Simulation summary

PaTl$_{2}$Te$_{3}$ (No. 12) was studied in r2SCAN+rVV10, where its total magnetic moment per atom equals 0.00 Bohr magnetons per atom.

Cs2BrF (P4/nmm) was studied in hybrid DFT (HSE06), where its calculated band gap equals 5.45 eV.

CdK$_{6}$Br$_{8}$ (No. 225) was studied in r2SCAN+rVV10, where its V$_{zz}$(K) equals 0.98 ×10²¹ V/m², its quadrupole asymmetry parameter for potassium equals 0.63, its abs(C$_{Q}$) for K equals 1.42 MHz, its highest pure quadrupole resonance frequency of potassium equals 0.757 MHz and its V$_{zz}$(Cd) equals 0.00 ×10²¹ V/m².

KNa4Ag3F12 (Im-3) was studied in DFT (r2SCAN), where its orbital-resolved DOS at E$_{F}$ for Ag 4d (eV⁻¹ per Ag atom) equals 2.26 and its orbital-resolved DOS at E$_{F}$ for F 2p (eV⁻¹ per F atom) equals 0.68.

IrIn$_{2}$O$_{6}$ (No. 136) was studied in r2SCAN shifted to the HSE06 gap, where its refractive index perpendicular to the c axis at 589 nm equals 2.24 and its real part of the refractive index for E ∥ c at 589 nm equals 2.38.

V$_{4}$OF$_{11}$ (No. 5) was studied in r2SCAN+U, where its volume magnetization μ$_{0M}$ equals 0.41 T.

Within r2SCAN+rVV10, K$_{4}$RbI$_{4}$Br (No. 87) is found to have an E$_{hull}$ of 8 meV/atom, a cohesive energy per atom of 2.93 eV per atom, a theoretical density of 3.24 g/cm3 and an E$_{form}$ (SOC) of -1.734 eV per atom.

BiSrO$_{3}$ (No. 148) was studied in DFT (r2SCAN), where its imaginary part of the dielectric constant due to interband transitions at 3 eV equals 1.3 and its imaginary part of the dielectric constant due to interband transitions at 5 eV equals 3.1.

Within DFT (r2SCAN), Sr6PtAu2 (P21/c) is found to have a platinum 5d occupation number per atom of 9.6, a DOS-weighted average of E − E$_{F}$ over occupied Pt 5d states of -3.11 eV, a gold 5d occupation number per atom of 9.9 and a DOS-weighted average of E − E$_{F}$ over occupied Au 5d states of -4.62 eV.

NpHBr$_{6}$ (No. 12) was studied in r2SCAN+rVV10, where its electron effective mass equals 22.00 m_e.

Ga$_{3}$Pu$_{5}$ (No. 140) was studied in DFT (r2SCAN), where its net spin magnetic moment including spin–orbit interaction equals 26.98 μB per formula unit.

Zn$_{2}$AgPt (No. 47) was studied in DFT (r2SCAN), where its abs. cross section per particle volume (small sphere in water, 400–700 nm) equals 27 μm²/μm³ and its abs. cross section per particle volume (small sphere in water, 700–1350 nm) equals 3.3 μm²/μm³.

Within r2SCAN+rVV10, NaLuCl4 (Pbcn) is found to have an electron effective mass of 2.10 m_e.

Within r2SCAN shifted to the HSE06 gap, Cu$_{2}$PbBa$_{2}$Tl$_{2}$O$_{8}$ (No. 139) is found to have a refractive index perpendicular to the c axis at 589 nm of 5.07 and a real part of the refractive index for E ∥ c at 589 nm of 2.60.

Within DFT (r2SCAN), Ir-193 Mossbauer data on Al$_{3}$PdIr$_{2}$Zr$_{2}$Hf (No. 38) is found to have an Ir Mössbauer shift δ (w.r.t. Ir metal) of 1.77 mm/s.

Within DFT (r2SCAN), SnMg$_{2}$La (No. 123) is found to have a La–Sn nearest-neighbor distance of 3.30 Å and a nearest-neighbour spacing d(Mg–Mg) of 3.30 Å.